1. amorphous Sb-Se-As (36 at.% Se and 28 at.% As, balance Sb): r²SCAN+rVV10 (remark: a learned potential made the glass; this method failed its lab check; its conductivities tend to be low) harmonic (Allen-Feldman) thermal conductivity at 100 K 0.151 W m⁻¹ K⁻¹, harmonic (Allen-Feldman) thermal conductivity at 150 K 0.160 W m⁻¹ K⁻¹, harmonic (Allen-Feldman) thermal conductivity at 200 K 0.164 W m⁻¹ K⁻¹, harmonic (Allen-Feldman) thermal conductivity at 250 K 0.166 W m⁻¹ K⁻¹, harmonic (Allen-Feldman) thermal conductivity at 400 K 0.168 W m⁻¹ K⁻¹, harmonic (Allen-Feldman) thermal conductivity at 500 K 0.168 W m⁻¹ K⁻¹
2. amorphous SiSrON (35 at.% Si, 7.2 at.% Sr, 19.1 at.% O and 38.7 at.% N): r²SCAN+rVV10 (remark: a learned potential made the glass; this method failed its lab check; its conductivities tend to be low) harmonic (Allen-Feldman) thermal conductivity at 100 K 0.369 W m⁻¹ K⁻¹, harmonic (Allen-Feldman) thermal conductivity at 150 K 0.564 W m⁻¹ K⁻¹, harmonic (Allen-Feldman) thermal conductivity at 200 K 0.712 W m⁻¹ K⁻¹, harmonic (Allen-Feldman) thermal conductivity at 250 K 0.822 W m⁻¹ K⁻¹, harmonic (Allen-Feldman) thermal conductivity at 400 K 1.02 W m⁻¹ K⁻¹, harmonic (Allen-Feldman) thermal conductivity at 500 K 1.09 W m⁻¹ K⁻¹
3. amorphous Hf-doped TiO2 (22 cation % Hf): r²SCAN+rVV10 (remark: a learned potential made the glass; this method failed its lab check; its conductivities tend to be low) harmonic (Allen-Feldman) thermal conductivity at 100 K 0.454 W m⁻¹ K⁻¹, harmonic (Allen-Feldman) thermal conductivity at 150 K 0.683 W m⁻¹ K⁻¹, harmonic (Allen-Feldman) thermal conductivity at 200 K 0.855 W m⁻¹ K⁻¹, harmonic (Allen-Feldman) thermal conductivity at 250 K 0.981 W m⁻¹ K⁻¹, harmonic (Allen-Feldman) thermal conductivity at 400 K 1.19 W m⁻¹ K⁻¹, harmonic (Allen-Feldman) thermal conductivity at 500 K 1.25 W m⁻¹ K⁻¹
4. amorphous tantalum hafnium scandium oxide (Ta0.8Hf0.13Sc0.07O2.365): r²SCAN+rVV10 (remark: a learned potential made the glass; this method failed its lab check; its conductivities tend to be low) harmonic (Allen-Feldman) thermal conductivity at 600 K 0.815 W m⁻¹ K⁻¹